Calculated properties

Q: What does HSE06 on r²SCAN geometries give for an O atom (bonded to 1 In and 2 Ga at 1.86 to 2.13 Å) in amorphous indium gallium oxide with an atomic In:Ga ratio of 1:2 (undefected host, quenched structure no. 4) (remark: such values missed their lab check; a learned potential made the glass; the sign means little, as η is near 1)?
A: The ¹⁷O quadrupole coupling constant (C_Q) is -3.70 MHz.

Q: What does rev-vdW-DF2 give for solid Fe(C14H16) (C14H16 has SMILES CC(CCc1ccc[cH-]1)c1ccc[cH-]1) (molecular crystal, space group P21/c, 4 formula units per primitive cell) (remark: this method missed its lab check on differences between like compounds; this functional's sublimation energies depend on the pseudopotentials)?
A: The ΔE<sub>sub</sub> (static, no vibrations) is 99.9 kJ mol⁻¹, the ΔH<sub>subl</sub> at T = 298 K is 94.2 kJ mol⁻¹, the crystal dissociation energy into unrelaxed monomers is 100.8 kJ mol⁻¹ and the conformational energy change from the in-crystal to the relaxed gas-phase geometry is -0.9 kJ mol⁻¹.

Q: What does PBEsol ΔSCF on r²SCAN+rVV10 geometries give for a surface Mo atom (bonded to 10 Mo, and to 3 C of the adsorbate; 0.1 Å above the adsorbate-free surface's top heavy atom) beside the adsorbed product of the step CoCp2 → Co(C5H5)* + C5H5* on pristine Mo(110) (surface coverage 0.89 nm⁻²) (remark: its lab check passed, but had no case like this; the product may have lower forms)?
A: The BE(Mo 3d5/2) relative to the Fermi edge with single-line experimental calibration is 227.78 eV and the Mo 3d5/2 binding energy shift relative to the substrate peak is -0.11 eV.

Q: What does HSE give for Ga at the Al site near the GaN(0001) interface with Al<sub>2</sub>O<sub>3</sub> on top (4.8 Å deep in a-Al<sub>2</sub>O<sub>3</sub> on Ga-face GaN (0001), interface 1, 4 O neighbours) (remark: one site in one model; one charge is only metastable; the glass itself may hold the carrier; this method missed its lab check; includes rebonding)?
A: The ΔQ between the relaxed geometries of charge states 0 and -2 is 14.2 amu^½ Å.

Task: estimate the r²SCAN result for an extra N atom in amorphous Ru80P20 (in one cell, at the highest saddle of the easiest endless path, with nearby atoms Ru 1.87, Ru 1.89, Ru 1.95, Ru 2.00 Å away) (remark: a learned potential made the glass).
Answer: atoms-in-molecules (AIM) net charge on the N atom -0.97 e, approximate partial molar volume of nitrogen (per atom) 10.8 Å^3 and largest displacement of any host atom (here Ru) 0.53 Å

Task: estimate the r²SCAN result for migration of the Os interstitial in Mo<sub>2</sub>N (dimolybdenum nitride) in I4<sub>1</sub>/amd, #141 (remark: not checked against measurements; the host's order may not be its lowest; the perfect host can distort, which makes this less sure; the ideal crystal is unstable in this method; a lower, disordered structure isn't counted).
Answer: migration energy for three-dimensional diffusion 1.14 eV and dissolution energy of Os at the rate-limiting saddle point (reference: bulk osmium) 7.33 eV

Task: estimate the r²SCAN result for an O atom (bonded to 1 In and 2 Ga; 2.77 Å from the defect) at an O vacancy with one H 3.7 Å away (charge -1; as H on metal; the missing O was bonded to 1 In and 2 Ga; the metals nearest to the vacant site are In at 1.5 Å, In at 2.0 Å, In at 2.4 Å, In at 3.3 Å and Ga at 3.3 Å) in amorphous indium gallium oxide with an atomic In:Ga ratio of 1:1 (remark: such values missed their lab check; a learned potential made the glass; it may ionize in a larger cell; metals trap two of the electrons, and in HSE06 such forms are almost never as stable as charge +1).
Answer: ¹⁷O quadrupole coupling constant (C_Q) 3.68 MHz and EFG asymmetry parameter η 0.65

Task: estimate the r²SCAN result for Cl on O's site next to interstitial F in monoclinic ZrO2 in P21/c (in its lowest form at each charge) (remark: not checked against measurements).
Answer: lowest eigenvalue of the elastic dipole tensor in charge state +2, with the Fermi level at the VBM (positive for lattice expansion) 8.5 eV, intermediate principal component of the defect elastic dipole in charge state +2, Fermi energy at the valence-band maximum, positive for a defect that expands the host 16.5 eV and largest principal value of the elastic dipole tensor in charge state +2 with the Fermi level at the VBM (positive for lattice expansion) 28.7 eV

Q: What does HSE06 on r²SCAN geometries give for an extra Mo atom in amorphous ZrO2 (charge +5, Fermi level at mid-gap, mean over cells' lowest sites) (remark: not checked against measurements; a learned potential made the glass)?
A: The insertion energy relative to an isolated Mo atom is -6.44 eV.

Task: estimate the r²SCAN+rVV10 result for a single Ta adatom at a B step (with a triangular microfacet) of Pt(111) (remark: the adatom is metastable, as it's lower once it enters or rearranges the surface; the slab's magnetism may be an artefact).
Answer: E(step foot) − E(terrace) -1.418 eV

Task: estimate the RPBE result for BP (boron phosphide) in F-43m, #216 ((111)[11-2] shear loading, all other σ<sub>ij</sub> = 0).
Answer: true shear stress at a shear strain of 1.4% 2.00 GPa, true shear stress at a shear strain of 3.5% 4.88 GPa, true shear stress at a shear strain of 7% 9.34 GPa, true shear stress at a shear strain of 10.5% 13.3 GPa, true shear stress at a shear strain of 14% 16.5 GPa and true shear stress at a shear strain of 17.5% 18.9 GPa

Task: estimate the r²SCAN+rVV10 result for the polar Pca2₁ phase of ZrO<sub>2</sub> with 6.25 cat.% In and compensating vacancies on 1.56% of O sites (-2% biaxially strained (111) film, disorder represented by a single Zr<sub>30</sub>In<sub>2</sub>O<sub>63</sub> SQS, concerted polarization flip, polar and spacer layers exchanging roles) (remark: not checked against measurements).
Answer: ferroelectric switching barrier 27.7 meV per formula unit, ΔE between final and initial polarization states, E<sub>final</sub> − E<sub>initial</sub>, with dopants kept on their original sites 13.9 meV per formula unit, P<sub>sp</sub> (half the switching charge along c) 52.5 μC/cm² and spontaneous polarization P<sub>s</sub> perpendicular to the film plane 31.3 μC/cm²